crystal	symmetry	method	average nearest-neighbor distance around Cd (CN = 12) [angstrom]
ordered Mg2.5Cd0.5Ga	Amm2	DFT-PBEsol	3.115
Pt8ZnCd5Al2	Amm2	DFT-r2SCAN	2.849